Calculated properties

NiAs-type chromium(II) telluride, spins alternating (10-10) planes by PBE (remark: doubtful: it includes the strain energy of another functional's geometry) → total energy with respect to the ferromagnetically initialized calculation 83.58 meV per Cr atom
MgCr4O8 (F-43m), spins alternating (001) planes by AM05 (remark: doubtful: it includes the strain energy of another functional's geometry) → total energy with respect to the ferromagnetically initialized calculation 38.83 meV per Cr atom
cubic spinel cadmium dichromium tetraoxide, no spin by PBE (remark: doubtful: it includes the strain energy of another functional's geometry) → total energy with respect to the ferromagnetically initialized calculation 1856 meV per Cr atom
orthorhombic CrSBr (chromium thiobromide) (No. 59), no spin by optB88-vdW → total energy with respect to the ferromagnetically initialized calculation 1080 meV per Cr atom
CrNbN2 (P-6m2), spins alternating (10-11) planes by PBE (remark: doubtful: it includes the strain energy of another functional's geometry) → total energy with respect to the ferromagnetically initialized calculation -16.95 meV per Cr atom
cadmium thiochromite thiospinel, no spin by PBE (remark: doubtful: it includes the strain energy of another functional's geometry) → total energy with respect to the ferromagnetically initialized calculation 1497 meV per Cr atom
LiCrSi2O6 (C2/c), spins alternating (001) planes by AM05 (remark: doubtful: it includes the strain energy of another functional's geometry) → total energy with respect to the ferromagnetically initialized calculation -4.23 meV per Cr atom
hexagonal LaCrGe3 (No. 194), no spin by LDA (remark: doubtful: it includes the strain energy of another functional's geometry) → total energy with respect to the ferromagnetically initialized calculation 28.39 meV per Cr atom
NiAs-type chromium monoantimonide (No. 194), no spin by PBEsol (remark: doubtful) → total energy with respect to the ferromagnetically initialized calculation 268.9 meV per Cr atom
CrTaO4 (Pmn21), no spin by r2SCAN (remark: doubtful: it includes the strain energy of another functional's geometry) → total energy with respect to the ferromagnetically initialized calculation 1935 meV per Cr atom
CrTaN2 (P4/mmm), no spin by PBEsol (remark: doubtful: it includes the strain energy of another functional's geometry) → total energy with respect to the ferromagnetically initialized calculation 493.2 meV per Cr atom
rhombohedral KCrS2 (potassium chromium disulfide) (No. 166), no spin by WC (remark: doubtful: it includes the strain energy of another functional's geometry) → total energy with respect to the ferromagnetically initialized calculation 1301 meV per Cr atom
monoclinic Ta3NbCr2N6 (No. 6), spins alternating (001) planes by r2SCAN (remark: doubtful: it includes the strain energy of another functional's geometry) → total energy with respect to the ferromagnetically initialized calculation 4.00 meV per Cr atom